With r²SCAN, we obtain for a (010)-oriented surface of BiSeI (bismuth selenide iodide) [#62] (film thickness 8.5 Å) an E_vac − E_VBM of 6.12 eV. Experimentally, BiSeI (Pnma) has an ionisation energy of 6.3 eV (approximate; BiOI contamination observed on sample surface). Calculations on Ba2SnTiO6 [Amm2] with rigid-ion Morse (force field) (remark: doubtful) yield a cell volume per atom of 13.4 A^3/atom. With GGA-PBEsol, we obtain for Mg substituting for Na in Na6MnCl8 [Fm-3m] (16.7% Mg) (remark: doubtful: the moment doesn't fit the electron count, so bands are partly filled on this k-mesh) a total magnetic moment per cell of 4.469 μ_B and a maximum site-projected spin moment of 4.493 μ_B. With PBE+D3(BJ), we obtain for Heusler LuCu2In [Fm-3m] a N(E) within ~0.2 eV of EF of 0.321 states/eV per atom and a ⟨vF⟩ of 7.319 10⁵ m/s. Calculations on a TaWN₂(112̄0) slab [#187] (film thickness 8.7 Å) with r²SCAN yield a calculated band gap of 0.00 eV. With r²SCAN, we obtain for a MoPt2-type VNi₂(001) slab (film thickness 15.0 Å) a vacuum work function of 4.93 eV. Calculations on a neutral vacant In site in Hf₃InN₄ [#221] (calculated in a cell of 32 atoms) with GGA-PBEsol yield an average outward displacement of the defect's nearest neighbors of 0.035 Å and a maximum atomic displacement in the host lattice of 0.080 Å. With HSE03, we obtain for a film with its surfaces parallel to the (110) planes of ordered Zn₀.₅Cd₀.₅O (thickness ≈ 9 Å, indexed as {100} in the underlying cubic cell, Mn substituted for the outermost Cd) a magnetization M of 0.62 μ_B/atom.